Simulation summary

1. YZnGa₃ (C2): r²SCAN Y 4d electron count per atom (filled states) 2.1, normalized first moment of the occupied Y 4d projected density of states about E_F -2.91 eV, Zn 3d electron count per atom (filled states) 9.9, normalized first moment of the occupied Zn 3d projected density of states about E_F -8.26 eV, Ga 4s electron count per atom (filled states) 1.0, normalized first moment of the occupied Ga 4s projected density of states about E_F -7.76 eV
2. ordered BaIn₀.₅Al₀.₅ (Amm2): r²SCAN mean Bader basin volume V_Bader of Ba 34.5 Å^3, mean Bader basin volume V_Bader of In 46.3 Å^3, mean Bader basin volume V_Bader of Al 40.3 Å^3